Computed values

1. Be2Pd (P63/mmc): r2SCAN shear modulus μ 73 GPa, modulus of elasticity in tension 192 GPa
2. Ta3Ge (P42/n), gap: HSE06: PBEsol, with independent particles layer thickness d (OD = 3, λ = 193 nm) 43 nm, n (film, λ = 193 nm) 2.19, extinction coefficient k of the film at 193 nm 2.42
3. hexagonal antiperovskite BiBa3N: AMSET without the carriers' screening of phonons (r²SCAN's bands fitted to HSE06's, with spin-orbit coupling) hole mobility at 300 K (AMSET) 86 cm2/V·s, AMSET power factor S²σ at optimal hole doping at 300 K 3.6 μW/(cm K²), p-type Seebeck coefficient S (10¹⁹ cm⁻³, 300 K, AMSET) 175 μV K⁻¹, peak p-type ZT at 300 K with an assumed lattice thermal conductivity 0.10, second-best-axis μp at 300 K computed with AMSET 98 cm2/V·s, inverse hole lifetime due to polar phonons in the impurity-free crystal at 300 K 76.5 per ps
4. MnGa2O4 (Fd-3m): r²SCAN+U bulk modulus K 185 GPa
5. KCo2Te2 (Cmmm), double counting: fixed, bands: r2scan, kelvin: 600, wavelength: 5000: r²SCAN+DMFT at 600 K with no U on the anions and a fixed double counting (remark: as a metal, which may be false) paramagnetic gap from the DMFT optics calculation 0.0 eV, reflectance at a wavelength of 5000 nm from dynamical mean-field theory 78 %, α(5000 nm) from DMFT 18.0 per μm, DMFT optical conductivity integrated up to 0.5 eV, normalized to the band-structure value 89 %, solar-weighted absorptance of a smooth, flat surface from dynamical mean-field theory 66 %, DMFT luminous transmittance of a 10 nm thick metallic film 66 %
6. Ce3N4 (I-43d), (100) face: r2SCAN surface energy per unit area 1.3 J/m²
7. Ti2ScLiO6 (R3): r2SCAN net magnetization 0.0 Bohr magnetons per atom
8. NaLaSn2P4S12 (P1): r2SCAN calculated band-gap energy 2.4 eV
9. Ni2Ir (Cmcm): r2SCAN avg. imaginary dielectric constant from band-to-band transitions (800–2500 nm) 78.1, average C_abs/V of a small sphere in water (λ = 700–1350 nm) 2.6 μm² per μm³, average C_abs/V of a small sphere in water (λ = 400–700 nm) 9.3 μm² per μm³
10. CuIn3Se5 (P1): an optimally tuned hybrid (PBE-based) optimally tuned short-range exact-exchange fraction 29.6 %, second central moment of the Wannier function used in the tuning procedure 2.64 Å²
11. Nb2ZrGe6 (C222): r2SCAN ω_log (r2SCAN) 19.7 meV, λep⟨(ħω)²⟩ with the r²SCAN functional 114 meV²
12. In3O6B (P63/m), temperature: 300, carriers: electrons, doping: 19: r2SCAN AMSET-calculated n-type mobility at 300 K along the axis with the second-highest mobility 78 cm2/V·s, ratio of POP to total scattering rate for electrons in the pristine crystal at T = 300 K 98 %, Fröhlich scattering rate for electrons in the pristine material at 300 K 74.5 per ps, electron drift mobility μ computed using AMSET at a carrier density of 10¹⁹ cm⁻³ and 300 K 100 cm2/V·s, electrical conductivity at an electron concentration of 10¹⁹ cm⁻³ and 300 K (AMSET) 159 S/cm, n-type PF_max at 300 K (AMSET, best axis) 3.2 μW/(cm K²)
13. CaGe3Se4 (R3m): B3LYP calculated band-gap energy 2.2 eV
14. TlHf2C MAX phase, spin-orbit: if heavy: the bands' velocities (r²SCAN, with PBEsol's spin-orbit correction) unscreened plasma frequency ωp from the r²SCAN functional 4.02 eV
15. La2AlI3 (P-3m1): r2SCAN mean atomic volume 39 Å³/atom
16. Ga2Se5 (I4/m), temperature: 900, bands: hse06, carriers: holes, doping: 19: strained cells' levels (r²SCAN, without spin-orbit coupling) deformation potential constant for holes 1.2 eV